Computed values

One H2 molecule in In₂O₃ in the amorphous state (at rest in the deepest energy well of a single cell, centered 2.06 Å from the closest atom of the undisturbed matrix, with a closest contact of 1.80 Å between H and O) was studied in r2SCAN+rVV10 (remark: a learned potential made the glass; for the intact gas, which may also react with the glass), where its net AIM charge on the molecule equals -0.02 e, its intramolecular bond distance equals 0.779 angstrom, its greatest distance moved by any atom of the glass equals 0.13 angstrom and its energy cost of deforming the glass equals 0.05 eV.

Within r2SCAN+rVV10, one triplet O2 molecule in GeSe₂ in the amorphous state (transition-state structure in one cell's limiting constriction, whose centre lies 2.47 Å from the nearest atom of the undistorted network, shortest contact 3.01 Å from guest O to host Se) (remark: a learned potential made the glass; the search can miss sites where the gas takes an electron or reacts; the top is approximate, as no saddle converged) is found to have a net AIM charge on the molecule of -0.12 e, a retained fraction of the free molecule's spin moment, m/m_free of 0.96, an intramolecular bond distance of 1.233 angstrom, a greatest distance moved by any atom of the glass of 0.83 angstrom and an energy cost of deforming the glass of 0.37 eV.

One N2 molecule in Zr₂Al₂O₇ in the amorphous state (transition-state structure in one cell's limiting constriction, whose centre lies 1.51 Å from the nearest atom of the undistorted network, shortest contact 2.17 Å from guest N to host O) was studied in r2SCAN+rVV10 (remark: a learned potential made the glass; bonds of the glass change; for the intact gas, which may also react with the glass; the gas is partly an ion, which semilocal DFT favours; a lower path may be missing), where its net AIM charge on the molecule equals -0.31 e, its intramolecular bond distance equals 1.125 angstrom, its greatest distance moved by any atom of the glass equals 0.93 angstrom and its energy cost of deforming the glass equals 3.04 eV.

One NO molecule in H-containing amorphous SiBCN (8 at.% H, simulated as Si₂₈B₂₄N₅₄C₈H₁₀) (at rest in the deepest energy well of a single cell, centered 2.62 Å from the closest atom of the undisturbed matrix, with a closest contact of 2.24 Å between O and H) was studied in r2SCAN+rVV10 (remark: the glass is a bond-switching model; the search can miss sites where the gas takes an electron or reacts; for the intact gas, which may also react with the glass; a structure isn't fully relaxed; another electronic state may be lower), where its net AIM charge on the molecule equals -0.28 e, its retained fraction of the free molecule's spin moment, m/m_free equals 1.23, its intramolecular bond distance equals 1.197 angstrom, its greatest distance moved by any atom of the glass equals 0.15 angstrom and its energy cost of deforming the glass equals 0.09 eV.

One N2 molecule in As₂Se₃ in the amorphous state (transition-state structure in one cell's limiting constriction, whose centre lies 2.36 Å from the nearest atom of the undistorted network, shortest contact 2.76 Å from guest N to host Se) was studied in r2SCAN+rVV10 (remark: a learned potential made the glass; one of the path's saddles is unconfirmed, so the barrier may be too low; a lower path may be missing), where its net AIM charge on the molecule equals -0.12 e, its intramolecular bond distance equals 1.118 angstrom, its greatest distance moved by any atom of the glass equals 1.11 angstrom and its energy cost of deforming the glass equals 0.76 eV.

One triplet O2 molecule in SnO₂ in the amorphous state (at one cell's bottleneck, in a ring of 5 Sn and 5 O atoms, centred 1.66 Å from the nearest atom of the undisturbed glass, closest contact O to O 2.20 Å, at the transition state) was studied in r2SCAN+rVV10 (remark: a learned potential made the glass; bonds of the glass change; the search can miss sites where the gas takes an electron or reacts; one of the path's saddles is unconfirmed, so the barrier may be too low), where its net AIM charge on the molecule equals -0.22 e, its retained fraction of the free molecule's spin moment, m/m_free equals 0.89, its intramolecular bond distance equals 1.253 angstrom, its greatest distance moved by any atom of the glass equals 1.80 angstrom, its energy cost of deforming the glass equals 2.65 eV and its strain energy remaining after removal of the gas equals 1.06 eV.

One triplet O2 molecule in HfAl₂O₅ in the amorphous state (static structure, most stable location in one simulation box, center-to-nearest-atom distance in undisturbed glass: 2.04 Å, shortest O···O contact: 2.21 Å) was studied in r2SCAN+rVV10 (remark: a learned potential made the glass; bonds of the glass change; the search can miss sites where the gas takes an electron or reacts; the gas is partly an ion, which semilocal DFT favours; some of the gas's spin passes to the glass), where its net AIM charge on the molecule equals -0.40 e, its retained fraction of the free molecule's spin moment, m/m_free equals 0.80, its intramolecular bond distance equals 1.249 angstrom, its greatest distance moved by any atom of the glass equals 0.66 angstrom and its energy cost of deforming the glass equals 0.72 eV.

Within r2SCAN+rVV10, one CO2 molecule in amorphous GeS2 (at one cell's lowest site, centred 1.25 Å from the nearest atom of the undisturbed glass, closest contact O to S 3.12 Å, at rest) (remark: a learned potential made the glass; a structure isn't fully relaxed) is found to have a net AIM charge on the molecule of -0.05 e, a r_max (longest bond in the molecule) of 1.171 angstrom, a greatest distance moved by any atom of the glass of 3.08 angstrom, an energy cost of deforming the glass of 0.09 eV and a strain energy remaining after removal of the gas of 0.06 eV.

One H2 molecule in Sc₂O₃ in the amorphous state (at rest in the deepest energy well of a single cell, centered 1.95 Å from the closest atom of the undisturbed matrix, with a closest contact of 1.85 Å between H and O) was studied in r2SCAN+rVV10 (remark: a learned potential made the glass; bonds of the glass change; for the intact gas, which may also react with the glass), where its net AIM charge on the molecule equals -0.04 e, its intramolecular bond distance equals 0.757 angstrom, its greatest distance moved by any atom of the glass equals 0.30 angstrom and its energy cost of deforming the glass equals 0.25 eV.